Simulation summary

trigonal Ba1 Ga2 Mg1 Zn2 (P3̄m1); OFR2; formation energy: -0.33 eV per atom
tetragonal Bi1 Pb2 Sr1 (P4/mmm); DFT-PBEsol; formation energy: -0.44 eV per atom
monoclinic Ca2 Pb3 Sn1 Te6 (C2); DFT-PBEsol (remark: doubtful: it relaxed to a cell whose proportions differ from the given one's by over 8%); formation energy: -0.77 eV per atom
orthorhombic Al1 Cu1 La2 (Pmm2); rev-vdW-DF2 (remark: doubtful: it includes the strain energy of another functional's geometry); formation energy: -0.19 eV per atom
tetragonal Ag1 Cu2 P1 Se4 (I4̄2m); DFT-PBEsol; formation energy: -0.12 eV per atom
rhombohedral ordered GeS₀.₂Se₀.₄Te₀.₄ (R3m); DFT (LDA) (remark: doubtful: it includes the strain energy of another functional's geometry); formation energy: -0.18 eV per atom
cubic Be1 Ga1 Nb1 Os1 (F4̄3m); DFT-HSE06; formation energy: -0.29 eV per atom
Zr4AuCu (I422); WC (remark: doubtful: it includes the strain energy of another functional's geometry); formation energy: -0.27 eV per atom
trigonal Hg1 Mg2 Mn1 Te4 (P3m1); DFT-PBEsol (remark: not the ground state); formation energy: -0.41 eV per atom
rhombohedral C2 Ge2 Hf5 Sn1 (R3m); DFT (LDA) (remark: doubtful: it includes the strain energy of another functional's geometry); formation energy: -0.05 eV per atom
monoclinic ordered Zn₀.₅Cd₀.₅Sb₂ (Pc); GAM; formation energy: 0.01 eV per atom
rhombohedral Cl6 K1 Rb2 Sc1 (R3̄); PET-OMat-S (machine-learned potential); formation energy: -2.24 eV per atom
tetragonal Al3 Co1 Ni1 Ru1 (P4mm); DFT-r2SCAN; formation energy: -0.66 eV per atom
Sr4PBiO (I4mm); DFT (LDA) (remark: doubtful: it includes the strain energy of another functional's geometry); formation energy: -1.67 eV per atom
Zn6Se5S (P31m); DFT-PBEsol; formation energy: -0.68 eV per atom
orthorhombic Bi1 C1 La1 Ni2 (Cmcm); vdW-DF2; formation energy: -0.25 eV per atom
HfZrIn (I4mm); DFT-PBEsol; formation energy: -0.24 eV per atom
rhombohedral Hg1 Se3 Te4 Zn6 (R3m); MACE-MPA-0 (machine-learned potential); formation energy: -0.50 eV per atom
TaPtCuAl (F-43m); MACE-MPA-0 (machine-learned potential); formation energy: -0.45 eV per atom
orthorhombic Br2 Li1 O4 Sb3 (Amm2); PBEsol+D3; formation energy: -1.47 eV per atom
rhombohedral Cu1 Te2 Y1 (R3m); DFT-HSE06; formation energy: -0.87 eV per atom
rhombohedral As3 Cd1 O6 Tl1 (R3); DFT-r2SCAN; formation energy: -1.18 eV per atom
orthorhombic C4 Nb1 Ta2 V1 (Pmmm); SG4; formation energy: -0.60 eV per atom
monoclinic Sc6 Si2 Sn1 Te3 (C2/m); OFR2; formation energy: -1.00 eV per atom
orthorhombic Cs2 Na2 Te4 Ti1 (C222); r2SCAN+D3(BJ)-ATM; formation energy: -1.13 eV per atom
monoclinic Hf3 S8 Sn1 (P2); DFT-r2SCAN; formation energy: -1.38 eV per atom
orthorhombic ordered In₀.₂Ga₀.₂Al₀.₆Sb (Imm2); DFT-PBEsol; formation energy: -0.10 eV per atom
cubic Cu1 In1 Sn1 (F4̄3m); DFT-r2SCAN; formation energy: -0.01 eV per atom
cubic La1 Mg4 Y1 (F4̄3m); DFT-r2SCAN; formation energy: -0.13 eV per atom
tetragonal Ag1 La1 Mg1 Si2 (I4̄m2); r2SCAN+rVV10; formation energy: -0.52 eV per atom
tetragonal Al5 Ir4 Ti1 (P4/mmm); OFR2; formation energy: -0.85 eV per atom
cubic In4 N3 Te1 (Pm3̄m); DFT-PBEsol; formation energy: 0.79 eV per atom